1. amorphous Zr2Al2O7, one H2 molecule: transition-state theory on r2SCAN on r2SCAN+rVV10 geometries (remark: not checked against measurements; a learned potential made the glass; for the intact gas, which may also react with the glass; uncertain by an order of magnitude or more; a real film may be far more permeable; in some cells one of the path's saddles is unconfirmed, so the barrier may be too low, or a lower path may be missing, or the gas reacts beyond the saddle, or the gas only turns or shifts at the saddle) log₁₀[P/(mol m⁻¹ s⁻¹ Pa⁻¹)] for the dilute gas at 25 °C, 5-cell median -56.0, log₁₀[P/(mol m⁻¹ s⁻¹ Pa⁻¹)] for the dilute gas at 200 °C, 5-cell median -40.4, log₁₀[P/(mol m⁻¹ s⁻¹ Pa⁻¹)] for the dilute gas at 400 °C, 5-cell median -32.5
2. non-crystalline TiSi2O6, one Ne atom: transition-state theory on PBE0-D3(BJ) on r2SCAN+rVV10 geometries (remark: not checked against measurements; a learned potential made the glass; uncertain by an order of magnitude or more; a real film may be far more permeable) log₁₀[P/(mol m⁻¹ s⁻¹ Pa⁻¹)] for the dilute gas at 25 °C, 5-cell median -22.4, log₁₀[P/(mol m⁻¹ s⁻¹ Pa⁻¹)] for the dilute gas at 200 °C, 5-cell median -19.2, log₁₀[P/(mol m⁻¹ s⁻¹ Pa⁻¹)] for the dilute gas at 400 °C, 5-cell median -17.6, log₁₀[P/(mol m⁻¹ s⁻¹ Pa⁻¹)] for the dilute gas at 900 °C, 5-cell median -15.9
3. non-crystalline GeO2, one H2O molecule: transition-state theory on r2SCAN on r2SCAN+rVV10 geometries (remark: not checked against measurements; a learned potential made the glass; may hold only below about 10^-1 Pa; uncertain by an order of magnitude or more; a real film may be far more permeable; in some cells what the saddle joins is unconfirmed, or one of the path's saddles is unconfirmed, so the barrier may be too low, or a lower path may be missing, or the gas only turns or shifts at the saddle) log₁₀[P/(mol m⁻¹ s⁻¹ Pa⁻¹)] for the dilute gas at 25 °C, 5-cell median -17.3